Within HSE06 hybrid DFT, B on Si's site next to C on Si's site in β-Si3N4 [P63/m] (charge 0, spin 1/2, about C1 symmetry, nucleus: Si with 4 N at 1.72 to 1.73 Å, 1.72 Å from the atom with the most spin, the lower in isotropic coupling's size of 2 such) is found to have a Voronoi atomic spin population ρ of 0.011 electrons, a s-projected spin magnetization within the atom's PAW sphere of -0.003 electrons, a p-orbital spin population in the atom's PAW sphere of -0.006 electrons and a d contribution to the site's PAW-sphere spin magnetisation of 0.010 electrons. The F_O-Hᵢ associate in ordered Hf₀.₅Zr₀.₅O₂ [Pc] (polar orthorhombic phase, Hf and Zr in alternate (001) planes, charge +1, spin 1/2, on the O site with 1 Hf and 2 Zr at a mean 2.11 Å, about C1 symmetry, nucleus: F with 2 Zr at 2.20 to 2.30 Å, 1 Hf at 2.25 Å and 1 O at 2.46 Å, part of the defect, 2.2 Å from the atom with the most spin) was studied in PBEsol on HSE06 geometries (remark: this charge is never the stable one), where its Voronoi atomic spin population ρ equals 0.013 electrons. The B_Si-Fᵢ associate in quartz (silicon(IV) oxide) [P3₂21] (charge -1, spin 1/2, about C1 symmetry, nucleus: O with 2 Si at 1.66 to 1.84 Å, part of the defect and with the most spin) was studied in r2SCAN on HSE06 geometries, where its Voronoi atomic spin population ρ equals 0.508 electrons. Within r2SCAN on HSE06 geometries, Fᵢ in zinc-blende Si₀.₅Ge₀.₅ (an ordered alloy, charge 0, spin 1/2, about Cs symmetry, nucleus: Si with 4 Ge at 2.40 to 2.41 Å, 5.99 Å from the atom with the most spin, mean of 6 alike) (remark: this charge is never the stable one) is found to have a Voronoi atomic spin population ρ of 0.009 electrons.